Simulation summary

Crystal; Symmetry; Theory; Atomic volume [A^3/atom]
Li5NI2; Immm; DFT (r2SCAN); 20.2